With HSE, we obtain for Ba3FeSb2O6 in P-3m1 (remark: not the ground state) a net moment of 0.30 μB per atom.